HfVSi (P4/nmm, tetragonal); PBEsol+DMFT (remark: doubtful: differences from other cells or methods may come from unequal k-meshes, smearings or other settings); quasiparticle mass enhancement 1/Z: 1.185
infinite-layer LaNiO2, -2% biaxial strain in the (100) plane; PBEsol+DMFT (remark: doubtful: the differences between the cells may be largely numerical noise or rounding); quasiparticle mass enhancement 1/Z: 10.05
ZrMoSe4 (P-6m2), on the lattice of TiMoSe4; PBEsol+DMFT (remark: doubtful: differences from other cells or methods may come from unequal k-meshes, smearings or other settings); quasiparticle mass enhancement 1/Z: 1.018
ordered W1.5Mo0.5Co (Fmm2, orthorhombic); PBEsol+DMFT (remark: doubtful: differences from other cells or methods may come from unequal k-meshes, smearings or other settings); quasiparticle mass enhancement 1/Z: 1.133
PdAuO2 (R-3m, rhombohedral), on the lattice of PdGaO2; PBEsol+DMFT (remark: doubtful: the result may have an error that comes from the set-up or the analysis); quasiparticle mass enhancement 1/Z: 1.017